crystal, symmetry, theory, Ba 5p electron count per atom (filled states), band center ε_5p − E_VBM of occupied Ba states [eV], Mo 4d electron count per atom (filled states), band center ε_4d − E_VBM of occupied Mo states [eV], O 2p electron count per atom (filled states), band center ε_2p − E_VBM of occupied O states [eV]
barium molybdate(VI), "C2/m, No. 12", r2SCAN meta-GGA, 5.9, -10.04, 3.5, -3.51, 4.9, -1.82